formula	space group	case	method	remark	energy of substitution [eV]
Ca$_3$LaTi$_4$O$_{12}$	Pm	point defect $\mathrm{S_{O}}$ (site 4 of 8), sublattice concentration 1/24	GGA-PBEsol	-	4.43
TiCuSn4	P4/mcc	Zr substituting for Ti, 1 in 4	PET-OMAD-S (machine-learned potential)	-	0.08
MgAu$_5$Ag$_2$	C2/m	point defect $\mathrm{Cd_{Mg}}$, sublattice concentration 1/4	OFR2	doubtful: it includes the strain energy of another functional's geometry	1.04
monoclinic ZrO2	P21/c	Cd substituting for Zr, 1 in 8	GGA-PBEsol	-	10.97
La$_2$Ru$_2$CGe$_2$	C2/m	point defect $\mathrm{Y_{La}}$, sublattice concentration 1/8	HSE	-	0.05
NbMo$_3$Se$_6$Te$_2$	P1	point defect $\mathrm{Cl_{Se}}$ (site 1 of 6), sublattice concentration 1/12	LDA	doubtful: it includes the strain energy of another functional's geometry	0.03
Ra$_2$ScPtO$_6$	Fm$\bar{3}$m	point defect $\mathrm{N_{O}}$, sublattice concentration 1/24	OFR2	doubtful: it includes the strain energy of another functional's geometry	3.82
ThMn$_{12}$	I4/mmm	point defect $\mathrm{Mo_{Mn}}$ (14-fold site), sublattice concentration 1/24	GGA-PBEsol	doubtful: the cells may be in different spin or electronic states, so their differences needn't come from the stated change	0.00
wurtzite InP	P6$_3$mc	point defect $\mathrm{Ge_{P}}$, sublattice concentration 1/18	HSE	doubtful: it includes the strain energy of another functional's geometry	1.98
InGa$_2$As$_3$	Pmm2	point defect $\mathrm{Be_{Ga}}$ (site 2 of 3), sublattice concentration 1/8	GGA-PBEsol	doubtful	0.66
CrCoP	Pnma	point defect $\mathrm{Te_{P}}$, sublattice concentration 1/8	AM05	doubtful: it includes the strain energy of another functional's geometry	3.59
eta-UO$_3$	-	point defect $\mathrm{Se_{O}}$ (site 1 of 3), sublattice concentration 1/24	MACE-MPA-0 (machine-learned potential)	-	3.92
MgSc$_2$Ni	P4/mmm	point defect $\mathrm{Ag_{Mg}}$, sublattice concentration 1/8	r2SCAN+SOC	doubtful: it includes the strain energy of another functional's geometry	-0.25
Ba$_2$SrMg	P4/mmm	point defect $\mathrm{Ca_{Mg}}$, sublattice concentration 1/8	HSE	doubtful: it includes the strain energy of another functional's geometry	0.35
ZrGe$_2$N$_4$	R3m	point defect $\mathrm{Sb_{Ge}}$ (3-fold site), sublattice concentration 1/8	OFR2	doubtful: it includes the strain energy of another functional's geometry	1.41
CoAgAl$_2$	I$\bar{4}$m2	point defect $\mathrm{Ni_{Co}}$, sublattice concentration 1/9	SOGGA	doubtful: it includes the strain energy of another functional's geometry	-0.42
Ca2Al2O5	Ima2	Ge substituting for Al (4-fold site), 1 in 8	LDA	doubtful: it includes the strain energy of another functional's geometry	5.15
HfB$_2$	P$\bar{3}$m1	point defect $\mathrm{Mg_{Hf}}$, sublattice concentration 1/18	HSE	-	2.97
In5Ga3P4As4	R3m	Sb substituting for P (site 3 of 4), 1 in 12	GGA-PBEsol	doubtful: it relaxed to a cell whose proportions differ from the given one's by over 8%	0.75
SeO$_2$	Pmc2$_1$	point defect $\mathrm{P_{Se}}$ (site 2 of 2), sublattice concentration 1/8	r2SCAN+rVV10	doubtful: the cell isn't fully relaxed	-2.14
In$_3$Te$_4$	R$\bar{3}$m	point defect $\mathrm{Co_{In}}$ (site 1 of 2), sublattice concentration 1/12	r²SCAN	doubtful: it includes the strain energy of another functional's geometry	1.57
Zr$_3$GeN	Cmcm	point defect $\mathrm{Mo_{Zr}}$ (14-fold site), sublattice concentration 1/18	HSE	-	1.89
CdHgSTe	I2$_1$2$_1$2$_1$	point defect $\mathrm{Al_{Hg}}$, sublattice concentration 1/8	GGA-PBEsol	-	-0.76
MoRu$_2$Ni	P4/mmm	point defect $\mathrm{Fe_{Ru}}$, sublattice concentration 1/16	r²SCAN	-	0.19